DFT (r2SCAN) run on amorphous InGaZnO4 (cooled at 270 K/ps), O atom (bonded to 1 In, 1 Ga and 1 Zn; 2.80 Å from the defect) at interstitial H (charge -1; as H on metal; nearest metals Ga at 1.7 Å, Zn at 1.8 Å, Zn at 2.6 Å, In at 3.0 Å and Ga at 3.1 Å) (remark: not checked against measurements; a learned potential made the glass; usually not the lowest form at this charge; without the cell's charged background, about 0.2 eV higher per unit of positive charge; with the core hole its sign may differ) finished: ΔE_B(O 1s, initial state) with respect to the pristine-film O average = -0.39 eV, O 1s BE shift (initial state only, same atom, defective minus pristine) = -0.11 eV